DFT results

Ru11Mo (No. 25), +1% uniaxial strain parallel to [100]
functional: GFN1-xTB (tight binding)
E(ε) − E(0): 1.380 meV/atom
tension-positive uniaxial stress: 2.961 GPa

Li8SnO6 (No. 148), (10-10) biaxial strain, ε = +1%
functional: PET-OMat-S (machine-learned potential)
E(ε) − E(0): 1.082 meV/atom
avg. in-plane stress (+ = tension): 1.881 GPa

WMoGeSi3 (Cm), +3% uniaxial strain along [100]
functional: PET-OMat-S (machine-learned potential)
E(ε) − E(0): 13.63 meV/atom
tension-positive uniaxial stress: 10.11 GPa

Co3NiSi8 (No. 166), -3% uniaxial deformation along [1-100], cell otherwise fixed
functional: GFN1-xTB (tight binding)
E(ε) − E(0): 8.868 meV/atom
tension-positive uniaxial stress: -7.174 GPa

MgZn2O3 (No. 9), -4.5% uniaxial deformation along [001], cell otherwise fixed
functional: MACE-MPA-0 (machine-learned potential)
E(ε) − E(0): 14.70 meV/atom
tension-positive uniaxial stress: -8.641 GPa

SrPbTi2O6 (No. 25), (100) biaxial strain, ε = +0.8%
functional: PBEsol
E(ε) − E(0): 0.870 meV/atom
avg. in-plane stress (+ = tension): 1.681 GPa

InAlO3 (R32), +1.6% biaxial strain in the (11-20) plane, other dimensions held
functional: MACE-MPA-0 (machine-learned potential)
E(ε) − E(0): 6.703 meV/atom
avg. in-plane stress (+ = tension): 6.056 GPa

NbW2Mo (Cmm2), -1% biaxial strain in the (010) plane
functional: PET-MAD-S 1.6 (machine-learned potential)
E(ε) − E(0): 3.548 meV/atom
avg. in-plane stress (+ = tension): -3.497 GPa